We ran transition-state theory on r²SCAN+rVV10 (no better than guessing on published processes) on the initial uptake of tris(acetylacetonato)ruthenium with no inhibitor on clean ruthenium (0001) versus OH-terminated amorphous TiO2 (4.1 OH/nm²) (at 10 Pa precursor) (remark: this method missed its lab check on sticking probabilities; first steps on ideal surfaces, not a film's selectivity; one patch of a glass that a learned potential made; the limits are for a further step that takes 1 s or no time; this approach missed its lab check on selectivity; uptake on Ru(0001) may be too high; uptake on TiO2 may be too high) and found that its lower limit of log10 of the uptake-rate ratio Ru(0001)/TiO2 at 150 °C is 0.0 and its log10(uptake rate on Ru(0001) / uptake rate on TiO2) at 150 °C, upper limit is 5.2.